Computed values

Formula, Space group, Case, Theory, Remark, Result, measured
hexagonal PtPb(10-10) surface, -, 7.5 Å thick, DFT (PBE), -, density of states within about 0.2 eV of the Fermi level 0.599 states/eV per atom, -
iridium ditelluride (IrTe2), -, "film, in (100) orientation,, ≈10-Å-thick layer", WC, -, density of states within about 0.2 eV of the Fermi level 0.522 states/eV per atom, -
tetragonal Cu2Zn, "I4/mmm, no. 139", -, DFT (PBE), -, density of states within about 0.2 eV of the Fermi level 0.297 states/eV per atom, -
monoclinic tungsten diarsenide (WAs2), "C2/m, no. 12", "(100) slab, 12.0 Å thick", DFT (PBEsol), -, density of states within about 0.2 eV of the Fermi level 0.584 states/eV per atom, -
C11b Hf2Cu, -, -, WC, -, density of states within about 0.2 eV of the Fermi level 0.513 states/eV per atom; mean Fermi velocity 3.907 10⁵ m/s, -
orthorhombic titanium monosilicide (TiSi), "Cmmm, no. 65", -, DFT (PBE), -, density of states within about 0.2 eV of the Fermi level 0.596 states/eV per atom; mean Fermi velocity 4.301 10⁵ m/s, -
ruthenium diboride (RuB2), -, "film, in (100) orientation,, around 7 angstroms thick, outermost ruthenium swapped out for iridium", r2SCAN+rVV10, -, density of states within about 0.2 eV of the Fermi level 0.284 states/eV per atom, -
C54 titanium disilicide(010) surface, "Fddd, no. 70", 4.1 Å thick, DFT (PBE), -, density of states within about 0.2 eV of the Fermi level 0.769 states/eV per atom, -
trigonal ditantalum nitride (Ta2N), "P-3m1, no. 164", "(10-10) slab, 8.1 Å thick", DFT (r2SCAN), -, density of states within about 0.2 eV of the Fermi level 0.595 states/eV per atom, -
hexagonal molybdenum mononitride (MoN), "P63/mmc, no. 194", "(10-10) slab, 4.9 Å thick", r2SCAN+rVV10, -, density of states within about 0.2 eV of the Fermi level 0.455 states/eV per atom, -
rhombohedral Au2In3Sn(11-20) surface, "R3m, no. 160", 9.3 Å thick, DFT (PBE), doubtful, density of states within about 0.2 eV of the Fermi level 0.475 states/eV per atom, -
L12-ordered Fe3Pt, -, -, DFT (PBE), -, density of states within about 0.2 eV of the Fermi level 1.075 states/eV per atom; mean Fermi velocity 2.913 10⁵ m/s; spin polarisation near the Fermi level -65.02 %; largest spin moment on one atom 2.697 μB, "ordered moment = 2.7 μB (Cu3Au type, for Fe, 4.2 K, atomically ordered)"
monoclinic Ni3Al4(001) surface, "C2/m, no. 12", 9.0 Å thick, AM05, -, density of states within about 0.2 eV of the Fermi level 0.555 states/eV per atom, -
monoclinic Nb3Mo4, "C2/m, no. 12", -, DFT (PBE), -, density of states within about 0.2 eV of the Fermi level 0.540 states/eV per atom, -
LaRhSi3, I4mm, "(100) surface, 8.5 Å film", DFT (PBEsol), doubtful, density of states within about 0.2 eV of the Fermi level 0.482 states/eV per atom, -
MgAl, R-3m, "(10-10) surface, 6.2 Å film", DFT (LDA), doubtful, density of states within about 0.2 eV of the Fermi level 0.460 states/eV per atom, -